Computed values

With ωB97M-V/SMD//B3LYP-D4, we obtain for the aqueous cleavage of the Si-N bond of Si(SiH3)2(NH2)-NHSiH3 (a cluster model of silicon-rich nitride) by water (helped by H3PO4) (3 further explicit waters, etchant at 1 mol/L, associative path) (remark: this method missed its lab check) a Gibbs energy of the fourth intermediate relative to the separated reactants (adduct, 25 °C) of -11.0 kJ/mol, a Gibbs energy of the fifth transition state relative to the separated reactants (Si-O breaks, 25 °C) of 10.5 kJ/mol, a Gibbs energy of the fifth intermediate relative to the separated reactants (adduct, 25 °C) of -10.3 kJ/mol and a Gibbs energy of the product complex relative to the separated reactants (25 °C) of -25.8 kJ/mol.
With LC-ωPBE-D3(BJ)/SMD//B3LYP-D4, we obtain for H3PO4-mediated Si–N bond scission by water at the Si(NH2)2-NH unit of the Si(NH2)2NH(SiH2NH) ring (silicon nitride cluster model, aqueous phase) (associative pathway, 3 additional explicit waters, etchant concentration 1 mol/L) (remark: this method missed its lab check) a Gibbs energy of the fourth intermediate relative to the separated reactants (adduct, 25 °C) of -82.5 kJ/mol, a Gibbs energy of the sixth intermediate relative to the separated reactants (adduct, 25 °C) of -92.7 kJ/mol and a Gibbs energy of the sixth transition state relative to the separated reactants (Si-N breaks, 25 °C) of -87.1 kJ/mol.